Calculated properties

## Laves phase CsBi₂(3 3 1) surface (space group #227)
r2SCAN+rVV10 results
work function: 2.76 eV

## CuAl2-type FeSn₂(3 1 2) surface
r2SCAN results
work function: 4.25 eV

## CaNbB₄(0001) surface (space group #191)
PBEsol results
work function: 3.09 eV

## Hf₂TcGa₂(3 0 1) surface (space group #127)
r2SCAN results
work function: 4.16 eV

## Hf₂ZrN(3 0 1̄) surface (space group #15)
r2SCAN results
work function: 3.17 eV

## Gd₃InO(2 2 1) surface (space group #221)
r2SCAN+rVV10 results
work function: 3.27 eV

## HfSbTe(0 1 1) surface (space group #71)
r2SCAN+rVV10 results
work function: 4.82 eV

## ZrMnGe(1 0 1) surface (space group #62)
r2SCAN results
work function: 3.59 eV

## CuAsTe (space group Pnma), (011) surface
r2SCAN+rVV10 results
work function: 5.03 eV

## Ca₂BiF₂(1 0 1) surface (space group #139)
r2SCAN results
work function: 3.74 eV

## TiIr₃Al₂(1 0 2) surface (space group #123)
r2SCAN results
work function: 4.19 eV

## KYbSe₂(0001) surface (space group #166)
r2SCAN+rVV10 results
work function: 1.91 eV

## Hf₆CN₂(21̄1̄2) surface (space group #162)
r2SCAN results
work function: 3.15 eV

## Sc₂Co₃Ge₅(0 1 0) surface (space group #36), no spin
PBEsol results
work function: 4.52 eV

## PdAu₂Te₆(0001) surface (space group #162)
r2SCAN+rVV10 results
work function: 4.99 eV

## HfNbB₃(1 5 1) surface (space group #63)
r2SCAN results
work function: 3.89 eV

## Hf₂CoGe₂(1 1 2̄) surface (space group #12), no spin
r2SCAN results
work function: 4.16 eV

## Zr3TaSe8 (space group P-3m1), (0001) surface
r2SCAN+D4 results
work function: 5.13 eV

## Li₆Ba₂Mg(1 0 0) surface (space group #12)
r2SCAN+rVV10 results
work function: 2.51 eV

## BaNi₂P₂(0 0 1) surface (space group #139), no spin
r2SCAN results
work function: 1.54 eV

## Fe₁₃Ge₂(2 0 1) surface (space group #12)
r2SCAN results
work function: 4.08 eV

## SrAu₂Ga₂(1 1 1) surface (space group #129)
r2SCAN results
work function: 3.66 eV

## Pr₃Si₂(2 0 1) surface (space group #127)
r2SCAN results
work function: 3.18 eV

## LiAg7 (space group P4/mmm), (112) surface
r2SCAN results
work function: 4.22 eV

## HfTaC₂(101̄4) surface (space group #166)
r2SCAN+rVV10 results
work function: 3.54 eV

## MgPd2Sn2 (space group Pmmn), (102) surface
r2SCAN results
work function: 4.07 eV

## MoPt2 (space group Immm), (001) surface
RPBE results
work function: 5.24 eV

## Au₂Ga₂Sb(101̄2) surface (space group #194)
r2SCAN results
work function: 4.44 eV

## La3Pd4 (space group R-3), (11-20) surface
r2SCAN results
work function: 3.29 eV

## TiRh₂Sn₂(0 1 0) surface (space group #59)
r2SCAN results
work function: 4.58 eV

## NdMgCu4 (space group F-43m), (100) surface
r2SCAN results
work function: 3.79 eV

## La₂NBr₂(101̄4) surface (space group #166)
r2SCAN+rVV10 results
work function: 2.27 eV